[transition-state theory on RPBE//r2SCAN+rVV10] (2×1) Si(100) with H on every dimer atom, one each, etch step (*Si)2(*SiH)SiF + HF(g) → (*Si)2SiF2 + *SiH2 (HF breaking the Si-Si dimer bond; biaxially strained by -2%), cell area 1.14 nm² (remark: r2SCAN+rVV10 missed its lab check on barriers): log10 of the rate per empty site in s⁻¹ for gas-phase reactant at 1 Torr crossing the barrier at 25 °C = -20.5, log10 of the rate per empty site in s⁻¹ for gas-phase reactant at 1 Torr crossing the barrier at 250 °C = -10.3, log10 of the rate per empty site in s⁻¹ for gas-phase reactant at 1 Torr crossing the barrier at 600 °C = -4.8